Calculated properties

* Hf2TiS6 (C2/m), +1% biaxial strain in the (001) plane: PBE+D3(BJ) volume 21 Å³/atom
* Ti3V2Si3 (P63/mcm), -2% biaxial strain in the (10-10) plane: DFT-PBE computed band gap 0.0 eV
* SnGeSi (Pmm2), -0.75% uniaxial strain along [001]: DFT-r2SCAN maximum distance from Si to its first-shell neighbors 2.584 Å, avg. transverse strain εT 0.221 %
* lanthanum yttrium oxide (LaYO3) (P3m1), +2.4% uniaxial strain along [1-100], other dimensions held: DFT-PBE mean nearest-neighbour distance 2.341 Å, shortest center-to-vertex distance in the La coordination polyhedron 2.372 Å, maximum distance from La to its first-shell neighbors 2.634 Å